First-principles data

crystal	case	method	remark	energy barrier for the surface reaction from the adsorbed initial state [eV]
reaction Ru(tmm)(CO)3* → Ru(CH2C(CH)CH2)(CO)3* + H* on Ru(0001) precovered with 7.5 H per nm²	1.59 nm² cell, tmm: trimethylenemethane	r²SCAN+rVV10//rev-vdW-DF2	the same calculation in rev-vdW-DF2 missed its lab check on clean surfaces' barriers; an adsorbed state may be short-lived	0.29